DFT results

hexagonal Zr₂ZnN in P6₃/mmc, No. 194, V_Zr⁰, supercell of 32 atoms | DFT (r2SCAN) | mean outward relaxation of the nearest neighbours around the defect: 0.156 Å | maximum atomic displacement in the host lattice: 0.262 Å
rhombohedral Ag₂Cu₃Al₂ in R3m, No. 160, V_Ag⁰ (next to 9 Ag and 3 Cu), supercell of 28 atoms | DFT (r2SCAN) (remark: doubtful: the cell, or its vacuum, may be too small for this result) | mean outward relaxation of the nearest neighbours around the defect: -0.021 Å
Mo2NiAl9 in P1, neutral Al vacancy (site 4 of 5), 36-atom cell | DFT (r2SCAN) | mean outward relaxation of the nearest neighbours around the defect: -0.051 Å | maximum atomic displacement in the host lattice: 0.167 Å
tetragonal PdSi₃P₄ in I4̄2m, No. 121, V_P⁰, supercell of 32 atoms | DFT (r2SCAN) | mean outward relaxation of the nearest neighbours around the defect: -0.537 Å | maximum atomic displacement in the host lattice: 1.602 Å
cubic BaCu₃S₃ in Pm3̄n, No. 223, V_S⁰, supercell of 28 atoms | DFT (r2SCAN) | mean outward relaxation of the nearest neighbours around the defect: -0.640 Å | maximum atomic displacement in the host lattice: 0.647 Å
Sr2RhNi3Sb4 in P-4m2, neutral Ni vacancy (5-fold site), 30-atom cell | DFT (r2SCAN) | mean outward relaxation of the nearest neighbours around the defect: 0.067 Å | maximum atomic displacement in the host lattice: 0.212 Å
rhombohedral CsRbSn₂O₃ in R3̄m, No. 166, V_Rb⁰, supercell of 28 atoms | DFT (r2SCAN) | mean outward relaxation of the nearest neighbours around the defect: 0.128 Å | maximum atomic displacement in the host lattice: 0.128 Å
rhombohedral Y₂CS in R3̄m, No. 166, V_S⁰, supercell of 28 atoms | DFT (r2SCAN) | mean outward relaxation of the nearest neighbours around the defect: 0.024 Å | maximum atomic displacement in the host lattice: 0.030 Å
trigonal Zr₂TiSn₂Se₁₀ in P3m1, No. 156, Zr_Sn⁰ (site 1 of 2), supercell of 45 atoms | r2SCAN+D3(BJ) | mean outward relaxation of the nearest neighbours around the defect: 0.009 Å | maximum atomic displacement in the host lattice: 0.072 Å
monoclinic Hf₅TiN₅ in C2/m, No. 12, V_N⁰ (site 3 of 3), supercell of 33 atoms | DFT (r2SCAN) | mean outward relaxation of the nearest neighbours around the defect: 0.024 Å | maximum atomic displacement in the host lattice: 0.071 Å
orthorhombic Ag₁₄GaSn in Amm2, No. 38, V_Ag⁰ (site 4 of 7), supercell of 32 atoms | DFT (r2SCAN) | mean outward relaxation of the nearest neighbours around the defect: -0.029 Å | maximum atomic displacement in the host lattice: 0.059 Å
orthorhombic Hf₃MnN in Cmcm, No. 63, V_N⁰, supercell of 30 atoms | DFT (r2SCAN) | mean outward relaxation of the nearest neighbours around the defect: 0.052 Å | maximum atomic displacement in the host lattice: 0.073 Å
monoclinic In₂Ga₂Al₃As₇ in Cm, No. 8, Ga_Al⁰ (site 3 of 3), supercell of 56 atoms | DFT (r2SCAN) | mean outward relaxation of the nearest neighbours around the defect: 0.004 Å | maximum atomic displacement in the host lattice: 0.004 Å
trigonal Hf₃Zr₃ZnBi₂ in P31m, No. 157, Hf_Bi⁰, supercell of 27 atoms | DFT (r2SCAN) | mean outward relaxation of the nearest neighbours around the defect: -0.025 Å | maximum atomic displacement in the host lattice: 0.076 Å
orthorhombic ordered Cd₀.₈Hg₀.₂S₀.₂Se₀.₈ in Imm2, No. 44, V_Se⁰ (site 3 of 4), supercell of 30 atoms | DFT (r2SCAN) | mean outward relaxation of the nearest neighbours around the defect: -0.322 Å | maximum atomic displacement in the host lattice: 0.763 Å
tetragonal Mn₂Ni₉Sb in P4/mmm, No. 123, V_Ni⁰ (site 3 of 4), supercell of 48 atoms | DFT-PBEsol | mean outward relaxation of the nearest neighbours around the defect: -0.024 Å | maximum atomic displacement in the host lattice: 0.041 Å